Compound & Space group & System & Functional & Remark & Result \\
\hline
rutile TiO$_2$ with 1 Ti replaced by Ta and 1 O by N in a supercell of 8 formula units & - & most stable ordering identified (Cm), optimized at zero stress, undistorted rutile axes labeled so that a ≤ b & r2SCAN+rVV10 & not checked against measurements & lattice parameter along the a axis 4.615 Å; unit-cell edge length b 4.615 Å; cell length c 2.978 Å; V$_f$.u. 31.72 Å³; largest deviation of α, β or γ from 90° 0.3 deg \\
gaseous TaCl5(thf) & - & name: pentachloro(tetrahydrofuran)tantalum & PBE0-D3(BJ)//ωB97X-D3(BJ) & not checked against measurements & vertical ionization potential 9.95 eV; adiabatic ionization potential 9.30 eV; vertical electron affinity EA_v 1.85 eV; electron affinity (adiabatic) 2.12 eV; first VDE of the corresponding monoanion 2.38 eV \\
surface reaction CH$_2$CCH_ads → CHCCH_ads + H_ads on NiSi(111), Ni/Si termination & - & - & harmonic transition-state theory on rev-vdW-DF2 & this method missed its lab check on barriers & lg(k$_{fwd}$/s⁻¹) at 200 °C 1.3; lg(k$_{fwd}$/s⁻¹) at 300 °C 3.3; lg(k$_{fwd}$/s⁻¹) at 400 °C 4.7; log10 of the backward rate constant in site⁻¹ s⁻¹ at 300 °C and unit coverages 1.7 \\
gas-phase dissociative ionization e⁻ + Hf(MeCp)Me(OMe) → HfMe(OMe)⁺ + MeCp + 2 e⁻ & - & - & r2SCAN-D4//ωB97X-D3(BJ) & not checked against measurements & 0 K thermochemical limit for the reaction 10.40 eV \\
Al(110) slab, initially bare, with N surface coverage of 1.1 atoms per square nanometre & - & 0.90 nm² supercell & r2SCAN+rVV10 & - & mean QTAIM (Bader) atomic charge of added N bonded to 4 Al -2.62 e; mean N-Al bond distance for added N coordinated to 4 Al 1.908 Å \\
gaseous butanal & - & C atom (bonded to H, O and C), isolated molecule & HSE06 ΔSCF on r2SCAN+rVV10 geometries & - & vacuum-referenced C 1s core-level binding energy calibrated against one experimental peak 293.78 eV; C 1s core-level shift with respect to C bound to 4 H atoms in gaseous CH$_4$ 2.94 eV \\
Zr(NMe2)4 adsorbed on bare Ir(111) & - & coverage 0.98 per nm², intact & rev-vdW-DF2 & the same calculation in r2SCAN+rVV10 missed its lab check & adsorption energy, negative when adsorption is favourable -3.51 eV \\
elementary step AlHBr* + * → AlH* + Br* on W(110) & - & - & RPBE//rev-vdW-DF2 & this method puts whole depositions too far uphill & Δ$_r$E for separately adsorbed species 0.24 eV \\
elementary step cyclo[C(C(C)(CH$_2$))CHCHC(CH$_2$)CHCH]* + O* -> cyclo[C(C(C)(CH))CHCHC(CH$_2$)CHCH]* + OH* on the Ru(0001) surface & - & - & r2SCAN+rVV10//rev-vdW-DF2 & not checked against measurements & Δ$_r$E for separately adsorbed species 0.86 eV \\
gas-phase dissociation Mg(NH2)(NEtMe) → Mg(NEtMe) + NH2 & - & - & B2GP-PLYP-D3(BJ)//ωB97X-D3(BJ) & not checked against measurements & D_0 3.56 eV \\
disilicon dinitride oxide & Cmc2$_1$ & complex formed by an O vacancy and N on the O site, q = 0, S = 1/2, approximate Cs symmetry & DD-PBE0 on HSE06 geometries & - & net unpaired spin on all nitrogen atoms combined 0.99 electrons; net unpaired spin on all oxygen atoms combined 0.01 electrons; net unpaired spin on all silicon atoms combined 0.01 electrons \\
H-terminated Si(111) (one H per surface Si atom) & - & etch step (*Si)3Si• + HCl(g) → (*Si)3SiCl + H(g) (the dangling bond taking Cl from HCl), cell area 1.15 nm² & r2SCAN+rVV10 & not checked against measurements & reactant adsorption energy (negative if bound) -0.20 eV; ΔE$_{rxn}$ with reactants and products at infinite separation 0.28 eV; E(adsorbed products) − E(separated reactants) 0.26 eV; E$_{des}$ of the gaseous product 0.02 eV \\